DFT-PBEsol predicts that Nb2Ta13(301) in #136 has a γ_surf of 2.84 J/m2.

DFT (r2SCAN) predicts that the (100) surface of Tl2GaGe3SiBO12 in I-4 has a γ_surf of 0.64 J/m2.

DFT (r2SCAN) predicts that CsN6TaW2(103) in #141 has a γ_surf of 1.25 J/m2.

DFT (r2SCAN) gives the (10-11) surface of Ti2ReC3 in P63/mmc a γ_surf of 2.62 J/m2.

r2SCAN+rVV10 gives Au3Zr(010) in #59 a γ_surf of 1.68 J/m2.

DFT (r2SCAN) gives AlGa3P4(211) in #121 a γ_surf of 1.12 J/m2.

r2SCAN+rVV10 gives the (10-3) surface of OF in C2/c a γ_surf of 0.11 J/m2.

r2SCAN+rVV10 gives the (100) surface of NdO(OH) in P21 a γ_surf of 0.65 J/m2.